substitutional Cl at the O site in low-density amorphous InGaZnO<sub>4</sub> (ρ = 5.53 g/cm³), charge +1, as a chloride ion, with Cl bonded to In at 2.45 Å, Ga at 2.47 Å, In at 2.62 Å, In at 2.75 Å by r2SCAN meta-GGA (remark: a learned potential made the glass) -> highest harmonic wavenumber of the defect's atoms, with the host held 308 cm-1, Bader charge of that Cl -0.66 e